Simulation summary

1. Pb-substituted Si₃Ge (P-4m2, 12.5% of the Ge sublattice, dopant concentration 1.5×10²¹ cm⁻³), ordered alloy, periodic array of neutral dopants, at the undoped r2SCAN lattice, no spin-orbit coupling: LAK on r2SCAN geometries (remark: not checked against measurements) number of free carriers per dopant atom in the host bands 0.00
2. amorphous oxide of In and Zn in the atomic ratio 1:1, O atom (neighbours Zn at 1.92 Å (which has 4 O), In at 2.08 Å (5 O), In at 2.10 Å (6 O), Zn at 2.41 Å (5 O)), defect-free, quenched sample 6, rearranged to a lower form, 1 eV broadening, energy scale calibrated to ZnO's measured peak: r2SCAN with a full core hole (remark: such values missed their lab check; a learned potential made the glass) onset energy of the oxygen K-edge NEXAFS spectrum at the 0.25 Mb level 531.62 eV, normalized first moment of the O K-edge XAS spectrum over 528–548 eV 538.48 eV, oxygen K-edge absorption peak energy (1st of 3 peaks) 534.5 eV, photon energy of O K-edge absorption peak 2 of 3 540.6 eV, energy of the 3rd of 3 peaks in the O K-edge XAS spectrum 546.6 eV
3. am-InGaZnO₄, In atom (neighbours O at 2.09, 2.15, 2.17, 2.17 and 2.20 Å; nearest metal Ga at 2.93 Å; 2.76 Å from the defect) at an O vacancy with one H 2.5 Å away (charge 0; as H on metal; the missing O was bonded to 2 In and 2 Zn; the metals nearest to the vacant site are In at 2.3 Å, Zn at 2.4 Å, Zn at 2.4 Å, In at 2.8 Å and Zn at 2.9 Å): LAK on r2SCAN geometries (remark: not checked against measurements; a learned potential made the glass; it may ionize in a larger cell; the isotropic part lacks core polarization; this form is never the stable one in HSE06) ¹¹⁵In hyperfine tensor average (Axx + Ayy + Azz)/3 202 MHz, smallest-magnitude eigenvalue of the In-115 hyperfine matrix 199 MHz, principal value of A(¹¹⁵In) with the second-largest magnitude 200 MHz, A_max(¹¹⁵In) (hyperfine principal value of largest magnitude) 208 MHz
4. antipolar Pbca HfO₂ co-doped with 3.12% La on the cation sublattice and 1.56% H on the anion sublattice, stress-free, one quasi-random Hf31LaO63H cell: HSE06 on r2SCAN+rVV10 geometries (remark: not checked against measurements) highest occupied energy level vs. that of the polar Pca2_1 polymorph, aligned on the anions -0.06 eV, conduction-band offset relative to the polar Pca21 phase (anion-aligned) -0.11 eV
5. bare TiN (100) substrate, C atom (in C9H21O3Ti; bonded to 3 H and C; one of 6 alike) of the adsorbed product of the step Ti(OiPr)4 → Ti(OiPr)3* + OiPr*, coverage 0.86 per nm²: PBEsol ΔSCF on r2SCAN+rVV10 geometries (remark: its lab check passed, but had no case like this; not fully relaxed in its magnetic state; the product may have lower forms; the hole is probably overscreened in this small cell) C 1s binding energy (referenced to the Fermi level, calibrated to one measured line) 286.04 eV
6. monoclinic HfO₂, (Nb_{Hf}–La_{Hf}) defect complex, charge +2, spin 1, about C1 symmetry, nucleus: Hf with 7 O at 2.00 to 2.42 Å, 7.44 Å from the atom with the most spin: r2SCAN on HSE06 geometries (remark: the isotropic part lacks core polarization) ¹⁷⁷Hf isotropic hyperfine parameter a_iso -10.7 MHz, ¹⁷⁷Hf anisotropic hyperfine parameter b (A∥ = a + 2b) 0.53 MHz
7. beta-Ga₂O₃ in C2/m, (Zr_{Ga}–Fe_{Ga}) defect complex, charge +1, spin 5/2, on the Ga site with 6 O at a mean 2.00 Å and the Ga site with 6 O at a mean 2.00 Å, about C1 symmetry: PBEsol on HSE06 geometries total spin population on the Fe atoms 4.05 electrons, total spin population on the Ga atoms 0.06 electrons, total spin population on the O atoms 0.89 electrons, total spin population on the Zr atoms 0.01 electrons
8. o-Hf₀.₅Zr₀.₅O₂(100)/a-Al₂O₃ heterostructure, O atom (bonded to 1 Al at 1.77 Å, 1 Hf at 2.10 Å and 1 Zr at 2.10 Å; 4.8 Å from the defect's centre; 0.1 Å into the orthorhombic Hf0.5Zr0.5O2 from the interface) at interstitial O (charge -2; 3.4 Å into the amorphous Al2O3 from the interface) in a stack: HSE06 ΔSCF (remark: atoms' shifts narrowly missed their lab check; one small model of the interface; the alloy is an ordered stand-in; includes a wider rearrangement of the stack; a lower structure may be missing) O 1s chemical shift relative to the same atom in the absence of the defect -0.36 eV
9. single Ag adatom on bare CoSi2(111), ending in a Si-Co-Si trilayer: transition-state theory on r2SCAN+rVV10 (remark: this method missed its lab check on barriers) hopping rate per path in the easiest direction at 25 °C 35000 s⁻¹, hopping rate per path in the easiest direction at 100 °C 1.4e+06 s⁻¹, hopping rate per path in the easiest direction at 250 °C 1e+08 s⁻¹, hopping rate per path in the easiest direction at 400 °C 1e+09 s⁻¹
10. zinc-blende BP in F-43m, interstitial As, charge +1: r2SCAN + T-matrix (remark: not checked against measurements) f_res,min from the phonon scattering phase shifts, sharp or broad resonance 2.8 THz
11. h-BN, (O_{N}–O_{N}) defect complex, at the measured lattice, charge 0: r2SCAN (remark: such values missed their lab check, which had only other elements) initial-state shift in B 1s core-electron binding energy (ΔCEBE) from its perfect-crystal value, for a single atom 1.6 Å from the defect center 0.33 eV, initial-state shift in B 1s core-electron binding energy (ΔCEBE) from its perfect-crystal value, for a single atom 1.7 Å from the defect center 0.61 eV, initial-state shift in B 1s core-electron binding energy (ΔCEBE) from its perfect-crystal value, for a single atom 1.9 Å from the defect center 0.99 eV, initial-state shift in B 1s core-electron binding energy (ΔCEBE) from its perfect-crystal value, for a single atom 2.4 Å from the defect center 0.57 eV, boron 1s initial-state core-level shift (CLS) in binding energy with respect to the pristine crystal, for the one atom with the lower value among 2 inequivalent types 3.1 Å from the center of the defect -0.79 eV, initial-state ΔEB(B 1s) w.r.t. perfect crystal (one atom at r = 3.1 Å from defect center, higher-valued of 2 site types at this r) 0.64 eV
12. cleavage of RuF₅* into RuF₄* and F* on CsCl-structured RuSi(110) with Ru/Si termination and 14.4 preadsorbed Si per nm², 0.97 nm² cell: optB88-vdW//rev-vdW-DF2 (remark: the same calculation in rev-vdW-DF2 missed its lab check on clean surfaces' barriers; an adsorbed state may be short-lived; it may split as it lands; no saddle was found on the path; further bonds break past the saddle) barrier along the proposed path, relative to the adsorbed reactant 0.00 eV